First-principles data

otherwise clean Si(111)-2×2 with adatoms, reaction H* + H* → H2(g) (recombinative desorption) at an adatom and the nearest rest atom (Si-H and Ge-H), 1.54 nm² supercell
functional: transition-state theory on r2SCAN+rVV10
remark: this method missed its lab check on barriers
log10 of the rate constant in s⁻¹ at 400 °C: -1.4
log10 of the rate constant in s⁻¹ at 600 °C: 2.1
log10 of the rate constant in s⁻¹ at 800 °C: 4.2
log10 of the rate constant in s⁻¹ at 1000 °C: 5.7

amorphous HfO₂ with 6.7 OH/nm², methoxo(methyl)bis(methylcyclopentadienyl)hafnium adsorbed on a full inhibitor layer of acetic acid (bound by AcOH + OH* → C2H3O2* + H2O; 6.7 per nm²), surface cell area 1.19 nm²
functional: optB88-vdW//r2SCAN+rVV10
remark: not checked against measurements; one patch of a glass that a learned potential made
energy change on adsorption of the intact molecule (negative if bound): -1.15 eV

amorphous In-Ga oxide (In:Ga = 1:1), O atom (bonded to 2 In and 2 Ga at 1.86 to 2.53 Å), defect-free, quenched sample 4
functional: LAK on r2SCAN geometries
remark: such values missed their lab check; a learned potential made the glass
¹⁷O quadrupole coupling C_Q (eQV_zz/h): 3.82 MHz

nickel monoaluminide (#221), self-supporting film (orientation (100), thickness 1.29 nm), 9 atomic layers thick, Al-terminated top and bottom, top side covered with 6.1 ordered F adatoms per nm²
functional: PBEsol on rescaled r2SCAN geometries
remark: this method missed its lab check on elements' work functions
electron work function W, mean of the top and bottom sides: 4.95 eV

S adatom on free-standing monolayer GaS
functional: r2SCAN+rVV10 + SOC
remark: the same atoms are lower as another defect; such values missed their lab check
(2-/1-) level relative to the valence band maximum: 3.40 eV
(2-/1-) level's depth below the conduction band minimum: -0.59 eV
(-1/-2) charge transition level relative to the vacuum level: -3.10 eV

baddeleyite (zirconium oxide), sulfur replacing oxygen (SO), at the O site with 3 Zr neighbors (average distance 2.09 Å), spin moment 1 μB in the +3 charge state and 0 μB in the +2 charge state, with the +2 charge state in a metastable structure
functional: HSE06
remark: it has rearranged away from the named sites; one charge is never the lowest (negative U)
mass-weighted lattice relaxation ΔQ between the +3 and +2 charge states: 2.38 amu^½ Å
peak atomic displacement for the +3/+2 charge-state pair: 0.23 Å

Al(EtCp)I adsorbed on Al/Co-terminated CoAl(110)
functional: rev-vdW-DF2
r(Al–I) within the adsorbate: 2.54 Å

O_i in a-In-Ga-Zn-O (In:Ga:Zn = 3:1:1), site geometry at q = 0: peroxide, O(1)–In 2.19, 2.24 Å, O(2)–Zn 2.05 Å, O(2)–In 2.21, 2.22 Å
functional: HSE06
remark: a learned potential made the glass; not checked against measurements, and a related check on crystals missed; the RPA puts such levels lower in energy; one site in one model
(2-/0) level's depth below the conduction band minimum: 0.59 eV

O_i in an m-HfO₂(010) stack with TiN(001) electrodes on both sides, monoclinic HfO₂ side of interface 1, 4.1 Å from the outer electrode plane, sheet density 9.4×10¹³ cm⁻²
functional: LAK
remark: one site in one model; includes another atom's leaving its site
defect-to-electrode electron transfer (Bader charge analysis): -0.89
Bader partial charge of O: -1.26 e

initially bare Cu(111), after adsorbing 9.1 N per nm², reaction 1/2 N2(g) → N(surface), 0.66 nm² cell
functional: RPBE//r2SCAN+rVV10
remark: r2SCAN+rVV10 missed its lab check; a rebuilt layer, which a real surface needn't reach
mean energy of reaction for building up this coverage from zero: 1.34 eV
ΔE_r averaged over the coverage interval starting at 6.1 nm⁻² and ending at this coverage: 0.58 eV

gaseous Sn(O2CH)2, name: bis(formato)tin
functional: ωB97X-D3(BJ)
min. Sn-O distance (centre to ligand): 2.182 Å
longest Sn–O distance from the central atom to a ligand: 2.344 Å
min ∠O-Sn-O: 58 degrees
largest O–Sn–O bond angle: 124 degrees

YCd₃ (#63), DFT-r2SCAN optimised structure, c_0 < a_0 < b_0
functional: r2SCAN + SOC
ballistic conductance per unit area across the (111) plane: 0.516 ×10¹⁵ S/m²

hydrogen-passivated silicon (001) 2×1 surface having SB steps without rebonded edge atoms, reaction SiCl4(g) + H* → SiCl3* + HCl(g) (exchange with a surface group; the two bonds swap partners) at a surface Si atom at a step's edge, 4.73 nm² supercell
functional: r2SCAN+rVV10
remark: not checked against measurements
ΔE_ads before reaction (negative if bound): -0.31 eV
overall reaction energy, from separated reactants to separated products: 0.89 eV
ΔE_rxn from the separated reactants to the adsorbed products, prior to desorption: 0.69 eV
desorption energy of the volatile product: 0.20 eV

the aqueous cleavage of the Si-N bond of SiH2(NH2)-NHSiH3 (a cluster model of hydrogen-rich nitride or polysilazane) by OH⁻, 3 further explicit waters, etchant at 1 mol/L, associative path
functional: LC-ωPBE-D3(BJ)/SMD//B3LYP-D4
remark: this method missed its lab check
free energy of the pre-reaction complex with respect to the isolated reactants at 25 °C: 36.1 kJ mol⁻¹
first transition-state free energy with respect to infinitely separated reactants (silicon–oxygen bond formation and hydrogen transfer, 25 °C): 54.4 kJ mol⁻¹
Gibbs free energy change for forming the intermediate adduct from the separated reactants at 25 °C: 15.7 kJ mol⁻¹
ΔG_TS2 (Si-N breaking + 2 H transfers, T = 25 °C, relative to the free reactants): 50.7 kJ mol⁻¹
Gibbs energy ΔG of the post-reactive complex relative to the reactants at infinite separation (25 °C): -22.0 kJ mol⁻¹

β-Si3N4(0001) with 6.0 NH2 and 6.0 NH per nm², reaction Hf-N-H* + WF6 → Hf-N-WF5* + HF (next cycle's ligand exchange; following N-H* + HfCl4 → N-HfCl3* + HCl and then N-HfCl3* + NH3 → N-HfCl2(NH2)* + HCl and then N-HfCl2(NH2)* + NH3 → N-HfCl(NH2)2* + HCl and then N-HfCl(NH2)2* + NH3 → N-Hf(NH2)3* + HCl; the grafted Hf is bonded to one N and two NH2 of the surface), 1.50 nm² cell
functional: HSE06-D3(BJ)//r2SCAN+rVV10
remark: not checked against measurements
ΔE_ads before reaction (negative if bound): -1.73 eV

single N-for-O substitution in an amorphous oxide with cation composition In:Ga:Zn = 3:1:2, mean of the values at the individual sites
functional: r2SCAN
remark: a learned potential made the glass; not checked against measurements, and a related check on crystals missed; a single hole may be bound too weakly
(0/1+) level's depth below the conduction band minimum: 0.52 eV
(1-/0) level's depth below the conduction band minimum: 0.28 eV
(0/1+) level relative to the valence band maximum: 0.57 eV
(1-/0) level relative to the valence band maximum: 0.81 eV

the aqueous cleavage of the Si-N bond of Si(OH)3-NHSiH3 (a cluster model of silicon nitride) by HO2⁻ (keeping its O-O bond), 3 further explicit waters, etchant at 1 mol/L, associative path
functional: r2SCAN-D4/SMD//B3LYP-D4
remark: this method missed its lab check; in ωB97M-V/SMD it lies below a neighboring minimum, so is no barrier from that side
ΔG(TS4) vs. separated reactants (Si–N cleavage, 25 °C): 10.4 kJ mol⁻¹

V_O defect in amorphous In-Ga-Zn oxide, In/Ga/Zn = 1/2/1, E_F at CBM, ½O₂ as reference state, 171-atom structure no. 2
functional: r2SCAN
remark: a learned potential made the glass; not checked against measurements; corrected for the glass's own relaxation
sum of the lowest formation energy and the long-range migration barrier, charge +2: 3.04 eV

Ru(0001)-(2×2) with 0.25 ML of O in hcp sites, surface Ru atom (bonded to 9 Ru, and to Cl and Ti of the adsorbate; 1.2 Å below the adsorbate-free surface's top heavy atom) beside intact adsorbed TiCl4, at a coverage of 0.99/nm²
functional: r2SCAN ΔSCF on r2SCAN+rVV10 geometries
remark: its lab check passed, but had no case like this; partly dissociated, with a bond stretched by over 18%; at best metastable, as a reacted form is lower; a bond of the surface opens
Ru 3d5/2 core-level binding energy relative to E_F (calibrated against one experimental peak): 279.79 eV
Ru 3d5/2 core-level shift with respect to the substrate line: -0.21 eV
initial-state term of ΔE_B(Ru 3d5/2) relative to the substrate line: -0.20 eV
ΔBE_final(Ru 3d5/2) vs. substrate peak: -0.01 eV

short-circuited CoSi₂(001)/Hf₀.₅Zr₀.₅O₂(001)/CoSi₂(001) capacitor with a ferroelectric Pca2_1 film and Si-terminated electrodes, 12 cation layers thick, ordered alloy, fluorite-type CoSi₂ strained to match the film, abrupt interfaces, single domain, polarization referenced to cubic fluorite
functional: LDA on r2SCAN+rVV10 geometries
remark: not checked against measurements; the electrode is strained by up to 5.1%
out-of-plane electric field in the film (negative when opposite to the polarization): 0.0 MV/cm

XeF₂ on an otherwise clean Co(0001) surface, coverage 1.19 per nm², reacted: split into Xe (unbound) and 2 × F (on Co), 2 Xe-F bonds opened
functional: r2SCAN+rVV10
change in nonlocal dispersion energy on adsorption: -0.32 eV

gas-phase dissociative ionization e⁻ + GaMe2(iBu) → GaMe2⁺ + iBu + 2 e⁻
functional: B2GP-PLYP-D3(BJ)//ωB97X-D3(BJ)
remark: not checked against measurements
thermochemical threshold at 0 K: 8.96 eV

amorphous In-Ga oxide (In:Ga = 2:1), O atom (bonded to 2 In and 1 Ga at 1.83 to 2.11 Å), defect-free, quenched sample 2
functional: HSE06 on r2SCAN geometries
remark: such values missed their lab check; a learned potential made the glass
¹⁷O quadrupole coupling C_Q (eQV_zz/h): 4.73 MHz

non-crystalline InGaZnO₄, Zn atom (neighbours O at 1.93, 1.95, 1.98 and 2.03 Å; H at 1.80 Å; nearest metal Ga at 2.74 Å; 1.8 Å from the defect) at interstitial H (charge 0; as H on metal; nearest metals Zn at 1.8 Å, Ga at 2.5 Å, Ga at 2.6 Å, Ga at 2.8 Å and Zn at 2.9 Å)
functional: HSE06 on r2SCAN geometries
remark: a learned potential made the glass; the structure isn't a minimum in HSE06; the isotropic part lacks core polarization; this form is never the stable one in HSE06
zinc-67 isotropic hyperfine constant: -40.3 MHz
principal value of A(⁶⁷Zn) with the smallest magnitude: -24.2 MHz
principal ⁶⁷Zn hyperfine coupling constant of intermediate magnitude: -43.1 MHz
principal value of A(⁶⁷Zn) with the largest magnitude: -53.5 MHz

dititanium nitride (#136), F bound to the N vacancy, F in 6-fold Ti coordination
functional: r2SCAN
F Bader charge: -0.91 e
volume of the F atom's Bader basin: 8.8 Å3

the reaction CH2N* → CH2* + N* on Mo(321)
functional: r2SCAN+rVV10//rev-vdW-DF2
remark: the same calculation in rev-vdW-DF2 missed its lab check
transition-state energy relative to the adsorbed reactant: 0.71 eV

NO(ads) on CoSi₂(110) with Co/Si termination
functional: optB88-vdW//rev-vdW-DF2
remark: the same calculation in rev-vdW-DF2 missed its lab check
E_ad (negative = bound): -2.15 eV
formation energy w.r.t. NH₃(g) + H₂O(g) + H₂(g): 1.95 eV

C14 Laves phase ZrRe₂, r2SCAN-relaxed structure
functional: r2SCAN
ballistic conductance per unit area across the (0001) plane: 0.657 ×10¹⁵ S/m²
ballistic conductance per unit area across the (10-10) plane: 0.613 ×10¹⁵ S/m²
ballistic conductance per unit area across the (11-20) plane: 0.620 ×10¹⁵ S/m²
ballistic conductance per unit area across the (10-11) plane: 0.646 ×10¹⁵ S/m²

amorphous MgSiO3, reaction Mg-O + HF → Mg-F + H-O of one molecule with one Mg-O bond, at one 1.86 Å bond picked for a low transition state, with the attacked Mg bonded to 5 O, and the leaving O to 1 Si and 1 Mg at an angle of 148° to the bond
functional: r2SCAN+rVV10
remark: this method missed its lab check on reaction energies; a learned potential made the glass; the search is unsure in glasses with a metal; the molecule falls apart with no barrier; the attacked bond doesn't fully break
Δ_rE relative to the infinitely separated molecule and glass, negative if exoergic: -0.90 eV

amorphous GaZnO_x (Ga/Zn = 1/5), Zn atom (bonded to 4 O; 3.35 Å from the defect) at an O vacancy holding one H (charge -1; as H on metal; the missing O was bonded to 4 Zn; nearest metals Zn at 1.4 Å, Zn at 1.6 Å, Zn at 1.8 Å, Zn at 2.2 Å and Zn at 3.6 Å)
functional: HSE06 on r2SCAN geometries
remark: such values missed their lab check; a learned potential made the glass; metals trap two of the electrons, and in HSE06 such forms are almost never as stable as charge +1
⁶⁷Zn C_Q: 31.2 MHz

organosilicate glass (SiCOH) with two methyl groups to three Si (modelled as Si27C18O45H54), one CO molecule, at one cell's lowest site, centred 2.51 Å from the nearest atom of the undisturbed glass, closest contact O to H 2.55 Å, at rest
functional: r2SCAN+rVV10
remark: the glass is a bond-switching model
net Bader charge on the molecule: -0.02 e
molecular bond length: 1.136 Å
max. atomic displ. (host atoms): 0.44 Å
glass strain energy: 0.02 eV

dissociation of [Hf(OH)₂(H₂O)₆]²⁺ into [Hf(OH)₃(H₂O)₄]⁺, H₂O and H⁺ in water
functional: ωB97M-V/SMD//B3LYP-D4 with 12 explicit outer waters
remark: this method missed its lab check; the method's mean absolute error on like measurements is 1.6 log units
pKa value at 25 °C: 2.4
ΔG°_rxn(25 °C): 13.8 kJ mol⁻¹